Simulation summary

We ran r²SCAN on O at the asymmetric 35.4° grain boundary (1 -4 1)/(-11 -4 5) (Σ27) in fcc Cu (lowest-energy configuration found, 4.92 solute atoms/nm²) (remark: the solute changed the boundary's structure; a lower structure may exist) and found that its shortest O-Cu contact is 1.95 Å, its mean net atomic charge of the O solutes from Bader analysis is -1.11 e and its mean Voronoi cell volume of solute O is 9.8 Å³.